Calculated properties

compound; space group; case; experiment; theory; remark; result
half-Heusler AsIrZr; -; -; -; r²SCAN; -; "density 10.37 g/cm³; energy above competing phases -44 meV/atom; cohesive energy 6.29 eV/atom"
N₄Sc₆Si(114) surface; I4/mmm; -; -; GGA-PBEsol; -; surface energy 1.40 J/m²
AgAsGa₃S₂Sb; Pmc2₁; -; -; HSE; -; formation energy -0.45 eV per atom
HfMg₂N₄Ti; R3̄m; gap: HSE06, wavelength: 248, period: 100, width: 30, height: 150; -; PBEsol with the gap of HSE06, with independent particles; -; "film's refractive index n at 248 nm 2.66; film's extinction coefficient k at 248 nm 1.45"
Ba₅N₁₀NbTi₂Zr₂; P4; -; -; r²SCAN+rVV10; -; volume 16.9 Å³ per atom
alpha-Li₂O; -; -; band gap 8.0 eV (single crystal); GW (G0W0 from r²SCAN); -; theoretical band gap 8.17 eV
AgAl₂In₄Li₅Te₁₂; C2; -; -; r²SCAN; -; formation energy -0.74 eV per atom
Na3CaFe2(PO4)3; R-3c; -; -; r²SCAN+U; -; largest atomic moment 3.47 μB
Mo₂TaV; Fm3̄m; spin-orbit: if heavy; -; the Boltzmann equation for a metal (on r²SCAN's electron-phonon coupling, with PBEsol's spin-orbit correction); -; "phonon-limited resistivity at 300 K 6.19 μΩ cm; phonon-limited resistivity at 300 K along the best direction in r2SCAN, with any correction for spin-orbit coupling 6.19 μΩ cm; ratio of the highest to the lowest resistivity by direction in r2SCAN, with any correction for spin-orbit coupling 1.00; mean free path of electrons at 300 K in r2SCAN, with any correction for spin-orbit coupling 11.7 nm; Drude lifetime of the electrons at 300 K in r2SCAN, with any correction for spin-orbit coupling 13.8 fs; resistivity at 300 K of a square wire 8 nm wide in r2SCAN, with any correction for spin-orbit coupling 15.2 μΩ cm"
Cu₃O₆W; Pa3̄; temperature: 300; -; Boltzmann equation in PET-OMat, on a structure that the potential relaxed and DFT didn't; -; "share of the lattice thermal conductivity that is tunnelling between modes at 300 K by the Boltzmann equation in a learned potential 28.34 %; share of the heat-carrying phonons' scattering that is by four-phonon collisions at 300 K by the Boltzmann equation in a learned potential 11.4 %; free path beyond which half of the heat is carried at 300 K by the Boltzmann equation in a learned potential 44.6 nm; lattice thermal conductivity along a at 300 K by the Boltzmann equation in a learned potential 1.57 W/(m K); lattice thermal conductivity along b at 300 K by the Boltzmann equation in a learned potential 1.57 W/(m K); lattice thermal conductivity along c at 300 K by the Boltzmann equation in a learned potential 1.57 W/(m K)"
LaMnOSb; P4/nmm; temperature: 300, mass of: Sb, mass: 74.9; -; Boltzmann equation in r²SCAN, with Sb's mass set to 74.9; without scattering by spins; "mean lattice thermal conductivity at 300 K by the Boltzmann equation in r2SCAN, with one element's mass changed 7.01 W/(m K); lattice thermal conductivity in its best direction at 300 K by the Boltzmann equation in r2SCAN, with one element's mass changed 8.50 W/(m K); lattice thermal conductivity in its worst direction at 300 K by the Boltzmann equation in r2SCAN, with one element's mass changed 4.04 W/(m K); ratio of the best direction's lattice thermal conductivity to the worst's at 300 K by the Boltzmann equation in r2SCAN, with one element's mass changed 2.11; mean lattice thermal conductivity with one isotope of each element at 300 K by the Boltzmann equation in r2SCAN, with one element's mass changed 7.02 W/(m K); lattice thermal conductivity along a at 300 K by the Boltzmann equation in r2SCAN, with one element's mass changed 8.50 W/(m K)"
ordered Nb₃Sn₀.₂₅Ge₀.₇₅(213̄1) surface; R3̄c; -; -; r²SCAN; -; surface energy 2.01 J/m²
CaPb5; P-3m1; spin-orbit: if heavy; -; Eliashberg theory (on r²SCAN's linear response, with PBEsol's spin-orbit correction); -; "superconducting temperature by isotropic Eliashberg theory 5.8 K; superconducting temperature by anisotropic Eliashberg theory in r2SCAN, with any correction for spin-orbit coupling 5.8 K; electron-phonon coupling λ 1.58; logarithmic mean energy of the phonons that couple in r2SCAN, with any correction for spin-orbit coupling 4.3 meV; Sommerfeld coefficient γ in r2SCAN, with any correction for spin-orbit coupling 17.68 mJ/(mol K²); London penetration depth without defects in r2SCAN, with any correction for spin-orbit coupling 94 nm"
orthorhombic GeNi₂(210) surface; -; spin polarization neglected; -; r²SCAN; -; work function 4.87 eV
Rh₂S₃Sn₃; R3̄; wavelength: 980, thickness: 1500, diameter: 20, bias: 2, gap: HSE06, bands: hse06; -; a photodiode's simulation (drift-diffusion, with HSE06's gap and carriers and r²SCAN+rVV10's spectrum); -; "photodiode bandwidth 7.74 GHz; quantum efficiency at 980 nm 94 %; bandwidth-efficiency product 7.31 GHz; saturation current density 1399.5 A/cm²"
CsCuSSeTe₂; P2₁2₁2₁; -; -; r²SCAN; -; volume 33.0 Å³ per atom
MgPb₃S₄; I4/mmm; -; -; r²SCAN+rVV10; -; formation energy -0.85 eV per atom
AlSb; P4̄2₁m; -; AlSb (zincblende, F-43m): bulk modulus 58.2 GPa; r²SCAN+rVV10; -; bulk modulus 51 GPa
MnB4; P42/nmc; (112) surface; -; r²SCAN; -; surface energy 0.48 J/m²
AlN₃OSi₂(112̄0) surface; P6₃/m; -; -; r²SCAN; -; surface energy 2.61 J/m²
NbO₄Si; I4₁/amd; -; -; HSE; -; theoretical least direct gap 2.58 eV
BeNi₃Si₄; R3̄m; -; -; r²SCAN; -; "density 5.22 g/cm³; energy above competing phases -6 meV/atom; cohesive energy 4.99 eV/atom; states at Fermi level 0.17 per eV per atom"
As₃Lu₃MgTe; I4̄3m; -; -; r²SCAN; -; "shear modulus 52 GPa; Young's modulus 127 GPa"
B₈NaY(110) surface; Cmmm; -; -; r²SCAN; -; surface energy 2.17 J/m²